First-principles data

Q: What does DFT (PBE) give for Na3FeP2 (Ibam)?
A: The net moment is 0.00 μB per atom.

Q: What does revPBE give for dhcp Al (+2% (0001) biaxial strain) (remark: without LO-TO splitting)?
A: The top optical phonon is 320 cm⁻¹.

Q: What does MACE-MPA-0 (machine-learned potential) give for ordered InP$_{0.5}$As$_{0.25}$Sb$_{0.25}$ (P$\bar{4}$m2) (-1.5% (001) biaxial strain)?
A: The volume is 29.2 Å³ per atom.

Q: What does DFT (PBEsol) give for WTeO$_{6}$ (P2$_{1}$/c) (remark: doubtful)?
A: The shortest distance from W to another atom is 1.897 Å.

Task: estimate the PBE+D3 result for Mg$_{3}$PAs (Pmm2) (+2% (001) biaxial strain).
Answer: calculated smallest direct gap 1.041 eV

Task: estimate the PET-OMAD-S (machine-learned potential) result for Hf$_{3}$SnS$_{8}$ (I$\bar{4}$2m).
Answer: volume 20.1 Å³ per atom

Q: What does DFT (r2SCAN) give for rock-salt ErS (remark: not the ground state; without LO-TO splitting)?
A: The top optical phonon is 264 cm⁻¹.

Q: What does MACE-MPA-0 (machine-learned potential) give for Na6CS (P-6m2)?
A: The shear modulus (Hill average) is 5.12 GPa, the Young's modulus (Hill average) is 14.17 GPa, the elastic constant C11 is 32.36 GPa, the elastic constant C12 is 28.65 GPa, the elastic constant C13 is 10.68 GPa and the elastic constant C33 is 26.14 GPa.

Q: What does DFT (PBEsol) give for Na$_{4}$BaS$_{2}$Br$_{2}$ (P4/mmm) (remark: doubtful: the cell is unstable against strain in DFT)?
A: The shear modulus (Hill average) is 7.40 GPa, the Young's modulus (Hill average) is 19.92 GPa, the elastic constant C11 is 36.20 GPa, the elastic constant C12 is 17.77 GPa, the elastic constant C13 is 14.30 GPa and the elastic constant C33 is 30.80 GPa.

Task: estimate the DFT (PBEsol) result for InGaPAs (P3m1) (-2% uniaxial strain along [0001]).
Answer: mean transverse strain 0.443 %

Task: estimate the DFT (PBE) result for Sn$_{3}$Si$_{4}$Ge$_{7}$ (R3m) (+0.5% (0001) biaxial strain).
Answer: strain normal to the (0001) plane -0.190 %

Q: What does MACE-MPA-0 (machine-learned potential) give for Hg$_{7}$S$_{2}$Se$_{5}$ (R3m)?
A: The energy of formation is -0.19 eV per atom.